First-principles data

Crystal, Space group, Method, Result
Hf₄TaN₄, I4/m, r²SCAN, average net Bader charge per Hf atom 1.82 e; average net Bader charge per Ta atom 0.64 e; average net Bader charge per N atom -1.98 e
AsAtO₅, Cc, r²SCAN, average net Bader charge per As atom 2.87 e; average net Bader charge per At atom 2.93 e; average net Bader charge per O atom -1.16 e
HfZrFe10, Pmmm, r²SCAN, average net Bader charge per Hf atom 1.61 e; average net Bader charge per Zr atom 1.61 e; average net Bader charge per Fe atom -0.32 e
Ti4MnPt5, Pmmm, r²SCAN, average net Bader charge per Ti atom 1.43 e; average net Bader charge per Mn atom 0.83 e; average net Bader charge per Pt atom -1.31 e
RhPd₅In₆, Cmmm, r²SCAN, average net Bader charge per Rh atom -0.75 e; average net Bader charge per Pd atom -0.61 e; average net Bader charge per In atom 0.63 e
Ba₂WO₃F₄, Cc, r²SCAN, average net Bader charge per Ba atom 1.73 e; average net Bader charge per W atom 3.14 e; average net Bader charge per O atom -1.10 e; average net Bader charge per F atom -0.82 e
CsRbAt₂O₆, Pm, r²SCAN, average net Bader charge per Cs atom 0.85 e; average net Bader charge per Rb atom 0.87 e; average net Bader charge per At atom 2.69 e; average net Bader charge per O atom -1.18 e
Ba₂ZnSi, P2₁/m, r²SCAN, average net Bader charge per Ba atom 1.12 e; average net Bader charge per Zn atom -0.70 e; average net Bader charge per Si atom -1.54 e
Sr₂Pt₄InBi₃, P-4m2, r2SCAN+rVV10, average net Bader charge per Sr atom 1.45 e; average net Bader charge per Pt atom -1.10 e; average net Bader charge per In atom 0.51 e; average net Bader charge per Bi atom 0.32 e
Ti2NbSi6, C222, r²SCAN, average net Bader charge per Ti atom 1.28 e; average net Bader charge per Nb atom 0.87 e; average net Bader charge per Si atom -0.57 e
CaLa₂Mg₉, R-3m, r²SCAN, average net Bader charge per Ca atom 1.34 e; average net Bader charge per La atom 0.80 e; average net Bader charge per Mg atom -0.33 e
La3Al4Sn2, C2/m, r²SCAN, average net Bader charge per La atom 1.36 e; average net Bader charge per Sn atom -2.03 e